AuAgLa₆O₁₂ [C2/m], (001) in-plane biaxial strain of -3% by r2SCAN => calculated E_g (direct) 1.562 eV
Ir₃Fe [Pm-3m], -1.6% [001] uniaxial strain by PET-OMat-S (machine-learned potential) => V/N 13.8 Å3/atom
AlMo₄Ti₅ [P4/mmm] by MACE-MPA-0 (machine-learned potential) => E_form -0.16 eV atom⁻¹
RbLiMoO₄ (rubidium lithium molybdate) [P31c] by r2SCAN (remark: doubtful) => effective mass of electrons 4.35 m₀